Calculated properties

Q: What does LDA on PBEsol geometries give for a random distribution of Sn on the Al sublattice of cubic AlNi in Pm-3m, no. 221 (25.0 per 100 lattice sites, or 50% of the Al sites) (remark: the lattice partly rebuilt itself on relaxing; a cell changed shape, which a film might not allow)?
A: The DOS at E_F is 0.35 states/(eV atom).

Task: estimate the r²SCAN result for an isolated [10-10] wire in vacuum, 1.03 nm in diameter, of trigonal Al3Pt2 in P-3m1, no. 164 (38 atoms per repeat, as Al22Pt16).
Answer: DOS at E_F 0.270 states/(eV atom)

Q: What does GGA-PBEsol give for Co2Si (amorphous) (melt-quenched, begun with parallel moments) (remark: a learned potential made the glass)?
A: The DOS at E_F is 0.97 states/(eV atom) and the energy above the Pnma crystal is 0.184 eV/atom.

Task: estimate the GGA-PBEsol result for randomly placed Ga atoms on Si sites in NiSi in Pnma (3.1 per 100 lattice sites, or 6% of the Si sites).
Answer: DOS at E_F 0.26 states/(eV atom)

Q: What does PBEsol on rescaled r2SCAN geometries give for an isolated [100] wire in vacuum, 0.81 nm in diameter, of orthorhombic Ni2Si in Pnma, no. 62 (24 atoms per repeat, as Ni16Si8) (remark: partly reconstructed from the ideal cut)?
A: The DOS at E_F is 0.475 states/(eV atom).

Q: What does RPBE on rescaled r2SCAN geometries give for a freestanding 1.14-nm-thick (110)-oriented thin film of cubic Cu in Fm-3m, no. 225 (9 atomic layers, with 5.5 N atoms/nm² adsorbed in an ordered layer on the top face)?
A: The Fermi-level DOS normalized per conductor atom is 0.404 states/(eV atom).

Task: estimate the r²SCAN result for an isolated [001] wire in vacuum, 1.23 nm in diameter, of orthorhombic Si2Ti in Cmcm, no. 63 (30 atoms per repeat, as Ti10Si20).
Answer: DOS at E_F 0.364 states/(eV atom)